DFT results

Formula & Symmetry & System & Method & Remark & Result & experiment \\
\hline
wurtzite gallium phosphide(11-20) slab & - & 7.7 Å film & DFT (PBEsol) & - & electron affinity (EA) 3.9 eV & GaP (cubic, F-43m): electron affinity = 4 eV \\
TaV2Mn3 & P4/mmm & neutral Mn_V, 24-atom cell, from the pure elements & DFT (r2SCAN) & doubtful: the cells may be in different spin or electronic states, so their differences needn't come from the stated change & formation energy E_f 0.9 eV & - \\
BSF & Amm2 & - & DFT (LDA) & - & calculated max. energy gap near EF 2.395 eV; calculated gap between the highest occupied and lowest unoccupied levels 2.395 eV & - \\
tantalum diboride (TaB2) & P-3m1 & Zn_Ta, 1 in 18 & DFT (r2SCAN) & - & substitution energy E_sub 2.7 eV & - \\
TaW2Mo2 & R-3m & - & DFT (PBEsol) & - & N(E) within ~0.2 eV of EF 0.426 states/eV per atom & - \\
Ti11Sb5 & C2 & - & rev-vdW-DF2 & - & N(E) within ~0.4 eV of EF 1.083 states/eV per atom & - \\
ordered Zr0.5Ti0.5As & R3m & neutral Zr_As (6-fold site), 28-atom cell, from the pure elements & DFT (PBEsol) & - & formation energy E_f 5.0 eV & - \\
MnFe2Ga & Immm & - & DFT (r2SCAN) & doubtful: it includes the strain energy of another functional's geometry & E_form 0.0 eV/atom & - \\
BaGa4O7 & C2/c & S_O (site 3 of 4), 1 in 14 & DFT (r2SCAN) & - & substitution energy E_sub 2.2 eV & - \\
IrRhZn4Si2 & - & (11-20) film, about 8 Å thick, with Ru for the outermost Ir & HISS & - & N(E) within ~0.2 eV of EF 0.407 states/eV per atom & - \\
Co2Ag2Cu3(100) slab & C2/m & 8.5 Å film & DFT (PBEsol) & - & average nearest-neighbor distance 2.444 Å; vertical distance between the film's topmost and bottommost nuclei 7.315 Å; smallest interatomic separation 2.295 Å & - \\
Sc2CoSi2(010) slab & C2/m & 7.8 Å film & MS-B86bl & - & work function 4.0 eV & - \\
Ta2NbWC3(11-20) slab & R3m & 7.7 Å film & r2SCAN+SOC & doubtful: it includes the strain energy of another functional's geometry & surface energy 3.3 J m-2 & - \\
WMoGeSi3 & P4mm & - & DFT (r2SCAN) & - & N(E) within ~0.4 eV of EF 0.120 states/eV per atom & - \\
TaVGe(010) slab & Pnma & 5.1 Å film & DFT (PBEsol) & - & N(E) within ~0.2 eV of EF 0.796 states/eV per atom; spin polarization ratio near the Fermi energy 3.90 %; max. atomic spin moment ms 0.647 Bohr magnetons & - \\
V6WGe & Pm-3 & neutral vanadium-on-germanium antisite defect, 32-atom cell, from the pure elements & hybrid DFT (HSE06) & doubtful: it includes the strain energy of another functional's geometry & formation energy E_f 1.7 eV & - \\